AgGaSiS4 in I-4, Al on Si's site by r²SCAN with HSE06 band edges (remark: further charges may be stable) -> unpaired electron count at charge 0 1, unpaired electron count at charge -1 0.00